DFT results

Task: estimate the DFT (LDA) result for Si-site As in Co<sub>2</sub>Si<sub>2</sub>Th in I4/mmm, tetragonal (substituted fraction x = 1/10).
Answer: mean density of states in a window of roughly ±0.4 eV centred on E<sub>F</sub> 0.807 states/eV per atom, total spin magnetic moment of the cell 5.029 Bohr magnetons and maximum atom-resolved spin moment 0.533 Bohr magnetons

Task: estimate the DFT-PBEsol result for a substitutional Pd impurity in face-centered cubic elemental rhodium (substituted fraction x = 1/27).
Answer: mean density of states in a window of roughly ±0.4 eV centred on E<sub>F</sub> 1.369 states/eV per atom

Task: estimate the AM05 result for ordered Zr<sub>0.25</sub>Ti<sub>0.75</sub>Si in Cmc2<sub>1</sub>, orthorhombic.
Answer: mean density of states in a window of roughly ±0.4 eV centred on E<sub>F</sub> 0.410 states/eV per atom

Task: estimate the DFT-r2SCAN result for N-site P in δ′-niobium(III) nitride (with 25% phosphorus).
Answer: mean density of states in a window of roughly ±0.4 eV centred on E<sub>F</sub> 0.324 states/eV per atom

Q: What does rVV10 give for the neutral Te vacancy (next to 2 Mo and 1 Re) in Mo<sub>2</sub>ReTe<sub>8</sub>Ti in Pmm2, orthorhombic (24 atoms per supercell)?
A: The mean density of states in a window of roughly ±0.4 eV centred on E<sub>F</sub> is 0.635 states/eV per atom.

Task: estimate the DFT-r2SCAN result for PtNiSiGe in P4mm (remark: doubtful: the average over energy may be far from the value at the Fermi level itself, and can even change the other way).
Answer: mean density of states in a window of roughly ±0.4 eV centred on E<sub>F</sub> 0.241 states/eV per atom

Task: estimate the DFT-PBEsol result for Si-site Zn in GeSiW in I4mm, tetragonal (substituted fraction x = 1/9).
Answer: mean density of states in a window of roughly ±0.4 eV centred on E<sub>F</sub> 0.252 states/eV per atom

Task: estimate the DFT-PBE result for Cd substituting for In (site 3 of 6) in In2NAs in P3m1 (16.7% Cd).
Answer: mean density of states in a window of roughly ±0.4 eV centred on E<sub>F</sub> 0.224 states/eV per atom

Q: What does DFT-PBEsol give for the neutral Pt vacancy in LiMgPtSn in F-43m, cubic (32 atoms per supercell)?
A: The mean density of states in a window of roughly ±0.4 eV centred on E<sub>F</sub> is 0.269 states/eV per atom.

Task: estimate the PBE+D3(BJ) result for a neutral Sr-on-Sn antisite defect in Ag<sub>2</sub>Sn<sub>2</sub>Sr in I4/mmm, tetragonal (25 atoms per supercell).
Answer: mean density of states in a window of roughly ±0.4 eV centred on E<sub>F</sub> 0.342 states/eV per atom

Task: estimate the DFT-PBE result for C-site N (next to 6 Mo) in C<sub>2</sub>Mo<sub>2</sub>NbTa in P3m1, trigonal (with 8.33% nitrogen).
Answer: mean density of states in a window of roughly ±0.4 eV centred on E<sub>F</sub> 0.408 states/eV per atom

Q: What does DFT-PBEsol give for Al<sub>2</sub>CHf<sub>6</sub>N in C2/m, monoclinic?
A: The mean density of states in a window of roughly ±0.4 eV centred on E<sub>F</sub> is 0.533 states/eV per atom and the formation energy referenced to the Cmcm phases of Hf<sub>3</sub>AlN and Hf<sub>3</sub>AlC is 0.024 meV/atom.

Task: estimate the rVV10 result for Sb substituting for Sn (site 1 of 2) in Sn2WMoS8 in Pmm2 (1 in 4).
Answer: mean density of states in a window of roughly ±0.4 eV centred on E<sub>F</sub> 0.347 states/eV per atom

Task: estimate the DFT (LDA) result for a neutral Te-on-Se antisite defect in Mn<sub>3</sub>SeTe<sub>2</sub> in P-3m1, trigonal (24 atoms per supercell).
Answer: mean density of states in a window of roughly ±0.4 eV centred on E<sub>F</sub> 0.818 states/eV per atom, spin polarisation of the electronic states near the Fermi level -43.27 %, total spin magnetic moment of the cell 49.79 Bohr magnetons and maximum atom-resolved spin moment 3.957 Bohr magnetons

Task: estimate the DFT-PBE result for Cu<sub>2</sub>SrZn<sub>3</sub> in P6/mmm, hexagonal.
Answer: mean density of states in a window of roughly ±0.4 eV centred on E<sub>F</sub> 0.475 states/eV per atom

Task: estimate the DFT-PBE result for P-site Ge in Al<sub>2</sub>BaP<sub>2</sub> in P6<sub>3</sub>/mmc, hexagonal (with 6.25% germanium).
Answer: mean density of states in a window of roughly ±0.4 eV centred on E<sub>F</sub> 0.146 states/eV per atom